ordered LaPdSi₀.₅Ge₁.₅ (No. 38) was studied in r2SCAN, where its mean Si–neighbor distance (3 nearest neighbors) equals 2.463 Å.
Within r2SCAN, ordered LaFeSi₀.₇₅Ge₁.₂₅ (No. 8) is found to have a mean Si–neighbor distance (3 nearest neighbors) of 2.396 Å and a mean Ge–neighbor distance (3 nearest neighbors) of 2.493 Å.
Within r2SCAN, ordered Hf₂CoNiSi₀.₅Ge₃.₅ (No. 8) is found to have a mean Si–neighbor distance (3 nearest neighbors) of 2.349 Å and a mean Ge–neighbor distance (3 nearest neighbors) of 2.422 Å.